First-principles data

Cd₅OS₄ (#119)
functional: SevenNet-l3i5 (machine-learned potential)
c44: 20.92 GPa
VRH Poisson's ratio: 0.381
speed of sound (longitudinal, polycrystalline): 4.016 km/s
transverse sound velocity vt of the polycrystalline aggregate: 1.761 km/s
Debye temperature from elastic constants: 205.1 K

cadmium cyanamide (#166)
functional: DFT (r2SCAN)
c44: 10.15 GPa
VRH Poisson's ratio: 0.390
speed of sound (longitudinal, polycrystalline): 5.241 km/s
transverse sound velocity vt of the polycrystalline aggregate: 2.224 km/s
Debye temperature from elastic constants: 315.8 K

SnGaZr₄C₂ (#187)
functional: PET-OMAD-S (machine-learned potential)
c44: 82.45 GPa
VRH Poisson's ratio: 0.236
speed of sound (longitudinal, polycrystalline): 5.695 km/s
transverse sound velocity vt of the polycrystalline aggregate: 3.348 km/s
Debye temperature from elastic constants: 429.2 K

Ga4AlPAs4 (R3m)
functional: PET-OMat-S+D3(BJ) (machine-learned potential)
c44: 35.68 GPa
VRH Poisson's ratio: 0.256
theoretical Vickers hardness (Hv, empirical model): 6.153 GPa
speed of sound (longitudinal, polycrystalline): 5.125 km/s
transverse sound velocity vt of the polycrystalline aggregate: 2.936 km/s
Debye temperature from elastic constants: 344.7 K